- a-InGaZnO4 model prepared by cooling at 270 K/ps, O atom (bonded to 3 In; 3.78 Å from the defect) at an O vacancy (charge +2; the missing O was bonded to 2 In and 1 Ga; nearest metals In at 2.6 Å, In at 2.6 Å, Zn at 2.8 Å, In at 2.9 Å and Ga at 3.1 Å): DFT (r2SCAN) (remark: such values missed their lab check; a learned potential made the glass) quadrupole coupling C_Q of ¹⁷O 4.49 MHz, field-gradient asymmetry η 0.44